DFT results

With PBEsol, we obtain for In substituting for Hg in Cu2HgSnSTe3 [Cm] (1 in 4) a substitutional energy of -0.09 eV.